Computed values

Calculations on ScGa2AlN4 (Cm) with GGA-PBE yield a polycrystalline shear wave velocity of 4.774 km/s and a Debye temperature derived from elastic moduli of 734.7 K.

With DFT-LDA, we obtain for cubic Ge5C3 (#215) a polycrystalline shear wave velocity of 4.004 km/s and a Debye temperature derived from elastic moduli of 544.5 K.

Calculations on Fe4SbAs3S4 (P1) with PET-OMat-S (machine-learned potential) yield a polycrystalline shear wave velocity of 3.953 km/s and a Debye temperature derived from elastic moduli of 528.0 K.

Calculations on Mg2SiGeO6 (R3) with SevenNet-0 (machine-learned potential) yield a polycrystalline shear wave velocity of 4.696 km/s and a Debye temperature derived from elastic moduli of 732.8 K.

With MACE-MPA-0 (machine-learned potential), we obtain for monoclinic ordered Cd0.25Mg0.25Zn0.5O (#6) a polycrystalline shear wave velocity of 2.495 km/s and a Debye temperature derived from elastic moduli of 352.4 K.

With r²SCAN, we obtain for cubic CeZr3O8 (#221) a polycrystalline shear wave velocity of 3.978 km/s and a Debye temperature derived from elastic moduli of 585.8 K.

With PET-OMat-S (machine-learned potential), we obtain for orthorhombic Cu2Ag2In3Sn (#25) a polycrystalline shear wave velocity of 1.416 km/s and a Debye temperature derived from elastic moduli of 174.4 K.

With GFN1-xTB (tight binding), we obtain for In3Al2AsP4 (Cm) a polycrystalline shear wave velocity of 2.584 km/s and a Debye temperature derived from elastic moduli of 298.4 K.